β-Ca$_{3}$Al$_{2}$N$_{4}$, manganese substitutional on aluminum ($\mathrm{Mn_{Al}}$), in the growth that favours it most by r²SCAN with HSE06 band edges => formation energy with Fermi level at valence band top (charge +1) -0.61 eV, formation energy with Fermi level at valence band top (charge 0) 1.10 eV
maricite-type AgMgVO$_{4}$, nickel substitutional on magnesium ($\mathrm{Ni_{Mg}}$), in equilibrium with the phases into which the crystal would decompose by r²SCAN with HSE06 band edges => formation energy with Fermi level at valence band top (charge 0) 0.18 eV
NaTa$_{3}$O$_{8}$ [Ibam], tungsten substitutional on tantalum ($\mathrm{W_{Ta}}$), site 8j at 0.24 0.26 0, in the growth that favours it most by r²SCAN with HSE06 band edges => formation energy with Fermi level at valence band top (charge +1) -2.63 eV, formation energy with Fermi level at valence band top (charge 0) 0.77 eV, formation energy with Fermi level at valence band top (charge -1) 4.80 eV
BaTi$_{5}$O$_{11}$ [P2$_{1}$/c], potassium substitutional on barium ($\mathrm{K_{Ba}}$), in the growth that favours it most by r²SCAN with HSE06 band edges => formation energy with Fermi level at valence band top (charge +2) -0.78 eV
SrIn2Se4 [Fddd], Mn on In's site, site 32h at 0.09 0.0 0.95, in the growth that favours it most by r²SCAN+rVV10 with HSE06 band edges => formation energy with Fermi level at valence band top (charge +2) 0.55 eV, formation energy with Fermi level at valence band top (charge +1) 0.38 eV, formation energy with Fermi level at valence band top (charge 0) 0.81 eV
BaHfSi₃O₉ [P6̄c2], substitutional La on the Ba site (La_Ba), at the defect's most favorable μ limit by r²SCAN with HSE06 band edges => formation energy with Fermi level at valence band top (charge +1) -3.34 eV, formation energy with Fermi level at valence band top (charge -1) 8.55 eV
ordered GaAs$_{0.75}$P$_{0.25}$ [P$\bar{4}$3m], phosphorus self-interstitial ($\mathrm{P_{i}}$), in the growth that favours it most by r²SCAN with HSE06 band edges => formation energy with Fermi level at valence band top (charge +3) 3.40 eV
Pd(IO$_{3}$)$_{2}$ [Pbca], copper at an interstitial site ($\mathrm{Cu_{i}}$), in equilibrium with the phases into which the crystal would decompose by r²SCAN+rVV10 with HSE06 band edges => formation energy with Fermi level at valence band top (charge +2) 0.42 eV
BiInS$_{3}$ [P2$_{1}$/m], bismuth self-interstitial ($\mathrm{Bi_{i}}$), in the growth that favours it most by r²SCAN+rVV10 with HSE06 band edges (remark: further charges may be stable) => formation energy with Fermi level at valence band top (charge +2) -1.28 eV, formation energy with Fermi level at valence band top (charge +1) 0.00 eV
Hf2ON2 [P1], Fe on Hf's site, site 1a at 0.04 0.25 0.78, in the growth that favours it most by r²SCAN with HSE06 band edges (remark: further charges may be stable) => formation energy with Fermi level at valence band top (charge +2) 3.19 eV, formation energy with Fermi level at valence band top (charge +1) 2.72 eV, formation energy with Fermi level at valence band top (charge 0) 3.23 eV, formation energy with Fermi level at valence band top (charge -1) 4.36 eV, formation energy with Fermi level at valence band top (charge -2) 6.28 eV, formation energy with Fermi level at valence band top (charge -3) 9.48 eV
PbTiO$_{3}$ [C2/c], bismuth substitutional on lead ($\mathrm{Bi_{Pb}}$), in the growth that favours it most by r²SCAN with HSE06 band edges (remark: further charges may be stable) => formation energy with Fermi level at valence band top (charge +1) -2.09 eV
In3AlSb4 [P-43m], interstitial In, in the growth that favours it most by r²SCAN+rVV10 with HSE06 band edges (remark: further charges may be stable) => formation energy with Fermi level at valence band top (charge +3) 1.45 eV
zinc-blende Ge$_{0.5}$Si$_{0.5}$, iridium substitutional on germanium ($\mathrm{Ir_{Ge}}$), in the growth that favours it most by r²SCAN with HSE06 band edges => formation energy with Fermi level at valence band top (charge -1) 2.77 eV
Ag$_{2}$ZnSiS$_{4}$ [Pc], strontium substitutional on silver ($\mathrm{Sr_{Ag}}$), site 2a at 0 0.15 0, in the growth that favours it most by r²SCAN with HSE06 band edges (remark: further charges may be stable) => formation energy with Fermi level at valence band top (charge -1) 6.02 eV
C$_{10}$H$_{10}$Na$_{2}$O$_{8}$S$_{2}$ [P2$_{1}$/c], chlorine substitutional on oxygen ($\mathrm{Cl_{O}}$), site 4e at 0.09 0.08 0.8, in equilibrium with the phases into which the crystal would decompose by r²SCAN+rVV10 with HSE06 band edges (remark: further charges may be stable) => formation energy with Fermi level at valence band top (charge +1) 0.20 eV
Ag$_{2}$W$_{2}$O$_{7}$ [P$\bar{1}$], tungsten vacancy ($\mathrm{V_{W}}$), site 2i at 0.23 0.25 0.72, in equilibrium with the phases into which the crystal would decompose by r²SCAN with HSE06 band edges => formation energy with Fermi level at valence band top (charge -1) 5.40 eV, formation energy with Fermi level at valence band top (charge -2) 6.14 eV, formation energy with Fermi level at valence band top (charge -3) 8.74 eV, formation energy with Fermi level at valence band top (charge -5) 13.90 eV
monoclinic LaTaO$_{4}$, oxygen self-interstitial ($\mathrm{O_{i}}$), in the growth that favours it most by r²SCAN with HSE06 band edges (remark: further charges may be stable) => formation energy with Fermi level at valence band top (charge +4) -1.55 eV, formation energy with Fermi level at valence band top (charge +3) -0.58 eV, formation energy with Fermi level at valence band top (charge +2) 0.14 eV, formation energy with Fermi level at valence band top (charge +1) 1.05 eV
HfSnSi$_{2}$O$_{7}$ [C2], vanadium substitutional on hafnium, in the growth that favours it most by r²SCAN with HSE06 band edges => formation energy with Fermi level at valence band top (charge +1) -0.12 eV, formation energy with Fermi level at valence band top (charge 0) 0.64 eV, formation energy with Fermi level at valence band top (charge -1) 1.86 eV, formation energy with Fermi level at valence band top (charge -2) 4.30 eV, formation energy with Fermi level at valence band top (charge -3) 7.70 eV
AlVO$_{4}$ [P$\bar{1}$], oxygen self-interstitial ($\mathrm{O_{i}}$), in the growth that favours it most by r²SCAN with HSE06 band edges => formation energy with Fermi level at valence band top (charge +3) 0.52 eV
B$_{2}$AsP [P$\bar{4}$m2], boron self-interstitial ($\mathrm{B_{i}}$), in the growth that favours it most by r²SCAN with HSE06 band edges (remark: further charges may be stable) => formation energy with Fermi level at valence band top (charge +1) 4.48 eV, formation energy with Fermi level at valence band top (charge 0) 5.18 eV, formation energy with Fermi level at valence band top (charge -1) 6.43 eV, formation energy with Fermi level at valence band top (charge -2) 8.99 eV
Sc2CF2 [P-3m1], interstitial F, in the growth that favours it most by r²SCAN+rVV10 with HSE06 band edges (remark: further charges may be stable) => formation energy with Fermi level at valence band top (charge +3) 0.74 eV, formation energy with Fermi level at valence band top (charge +2) 1.43 eV
alpha-Mg$_{2}$V$_{2}$O$_{7}$, antisite magnesium on the vanadium sublattice ($\mathrm{Mg_{V}}$), site 4e at 0.36 0.74 0.03, in the growth that favours it most by r²SCAN with HSE06 band edges => formation energy with Fermi level at valence band top (charge +2) 0.50 eV, formation energy with Fermi level at valence band top (charge +1) 2.06 eV, formation energy with Fermi level at valence band top (charge 0) 4.86 eV, formation energy with Fermi level at valence band top (charge -1) 8.13 eV, formation energy with Fermi level at valence band top (charge -2) 11.28 eV, formation energy with Fermi level at valence band top (charge -3) 14.81 eV
Ba$_{4}$Sn$_{3}$O$_{10}$ [I4/mmm], lanthanum substitutional on barium ($\mathrm{La_{Ba}}$), site 4e at 0 0 0.3, in the growth that favours it most by r²SCAN with HSE06 band edges (remark: further charges may be stable) => formation energy with Fermi level at valence band top (charge +1) -2.60 eV, formation energy with Fermi level at valence band top (charge 0) 0.51 eV
BaSn$_{2}$O$_{3}$ [C2/c], antisite tin on the barium sublattice ($\mathrm{Sn_{Ba}}$), in the growth that favours it most by r²SCAN with HSE06 band edges (remark: further charges may be stable) => formation energy with Fermi level at valence band top (charge 0) 0.84 eV